Calculated properties

According to r²SCAN+SOC, ZrWC2 (P-6m2) has a N(E) within ~0.2 eV of E_F of 0.146 states/eV per atom.